| Compound | Space group | System | Theory | Average volume per atom [Å³ per atom] |
|---|---|---|---|---|
| Ba2FeNbO6 | P4/mmm | started as Amm2 | MACE-MPA-0 (machine-learned potential) | 14.0 |
| AlGa$_{2}$P$_{3}$ | C222 | biaxially strained by +1.5% in the (010) plane | GGA-PBE | 21.2 |